Crystal	Symmetry	Theory	ΔEf [eV per atom]
rhombohedral GeSi₄C₄Sn	R3m	SevenNet-0 (machine-learned potential)	0.21